Computed values

1. Ba5Pt2Ga2O5 (P4/nmm), (001) slab: DFT (r2SCAN) surface energy 0.4 J/m2
2. Mn11Ge8 (Pnma): DFT (r2SCAN) magnetic moment 1.7 μB/atom [expt.: saturation moment per atom 0.029 μB (Mn11Cr8 type, ferromagnetic state above 150 K)]
3. Ra(NO3)2 (P-1): r²SCAN+rVV10 bulk modulus 22 GPa
4. MgTaAs2 (P63/mmc), (10-13) slab: DFT (r2SCAN) work function 4.2 eV